Simulation summary

Q: What does r2SCAN+rVV10 give for a rearranged bare (010)-oriented beta-Ga₂O₃ surface that has adsorbed 0.7 × 10¹⁴ HCl molecules/cm² (surface unit cell of 1.37 nm²) (remark: a rebuilt layer, which a real surface needn't reach; from a provisional projection)?
A: The back-bond strength as mean ICOHP before modification, O–Ga bonds that stay intact at surface O bonding to 1 added H is -5.86 eV and the average O-Ga back-bond ICOHP after surface modification (unbroken bonds, surface O with 1 added H) is -5.38 eV.

Q: What does r2SCAN+rVV10 give for the initially bare GaN(101̄0) surface at HF coverage of 2.0 nm⁻² (surface unit cell of 0.99 nm²) (remark: from a provisional projection)?
A: The back-bond strength as mean ICOHP before modification, N–Ga bonds that stay intact at surface N bonding to 1 added H is -7.05 eV and the average N-Ga back-bond ICOHP after surface modification (unbroken bonds, surface N with 1 added H) is -5.63 eV.